DFT results

Q: What does r2SCAN+rVV10 give for the P21/c monoclinic phase of Hf0.5Zr0.5O2 with Mg dopants at 6.25% of cation sites and charge-neutralizing O vacancies at 3.12% of sites (in-plane cell vectors of the polar phase's (111) plane scaled by -2% biaxial strain, own orientation of lowest energy, one special quasi-random Hf15Zr15Mg2O62 cell) (remark: the monoclinic phase is strongly distorted)?
A: The ECN(Mg) is 5.2, the mean bond length around Mg is 2.083 Å, the ECN(Hf) is 6.3, the mean bond length around Hf is 2.110 Å, the ECN(Zr) is 6.4 and the mean bond length around Zr is 2.128 Å.